| Compound | Space group | Functional | Largest shear thickness coupling k2 [%] | Largest clamped film e31f [C/m²] | Largest harvesting figure [GPa] |
|---|---|---|---|---|---|
| Dy3WO6(BO3) | P63 | r2SCAN meta-GGA | 5.3 | 0.72 | 3.8 |
| RbMg(CO$_3$)F | P$\bar{6}$2m | r2SCAN meta-GGA | 0.3 | 0.13 | 0.28 |
| dilithium peroxide (Li$_2$O$_2$) | P$\bar{6}$m2 | r2SCAN meta-GGA | 13.0 | 1.02 | 15.0 |
| RbSbB$_2$O$_6$ | Cc | r2SCAN meta-GGA | 1.3 | 0.36 | 2.0 |
| MgHg2CdS4 | I-42m | r²SCAN+rVV10 and r²SCAN | 11.1 | 0.67 | 3.7 |
| Ag$_2$BeSiTe$_4$ | I$\bar{4}$ | r²SCAN+rVV10 and r²SCAN | 0.9 | 0.16 | 0.3 |
| bismuth nickel oxide (BiNiO$_3$) | R3 | r²SCAN+U and HSE06 | 1.1 | 0.74 | 3.2 |
| CrGeSbO6 | P42nm | r²SCAN+U and HSE06 | 0.0 | 0.03 | 0.01 |
| MgV$_2$O$_2$F$_6$ | P1 | r²SCAN+U and HSE06 | 15.2 | 0.44 | 3.6 |
| BaPtTeO$_6$ | P312 | r2SCAN meta-GGA | 2.1 | 0.44 | 2.1 |
| VMoO5 | Cm | r²SCAN+U+rVV10 and HSE06 | 10.3 | 0.80 | 10.4 |
| AgBiFe$_2$O$_6$(O$_2$) | P1 | PBEsol+U | 10.0 | 2.04 | 9.4 |
| CoRh$_2$TiO$_6$ | R3 | r²SCAN+U and HSE06 | 9.2 | 1.20 | 10.0 |
| Sr$_3$FeSbO$_7$ | I4mm | r²SCAN+U and HSE06 | 4.2 | 0.58 | 2.4 |
| La$_6$FeSn$_2$S$_{14}$ | P3 | r²SCAN and HSE06 | 17.6 | 1.50 | 9.6 |
| Cr$_4$Se$_3$S$_3$ | R3 | r²SCAN and PBEsol+U | 0.1 | 0.14 | 0.1 |